Calculated properties

## InGaZnO₄ (amorphous, low density, 5.53 g/cm³), O atom (bonded to 1 Ga and 3 Zn; 3.63 Å from the defect) at an O vacancy (charge +2; the missing O was bonded to 1 Ga and 2 Zn; nearest metals Zn at 2.2 Å, Ga at 2.3 Å, Zn at 2.5 Å, Zn at 3.1 Å and Ga at 3.7 Å)
HSE06 on r²SCAN geometries results
remark: such values missed their lab check; a learned potential made the glass
NQCC C_Q for ¹⁷O: 2.00 MHz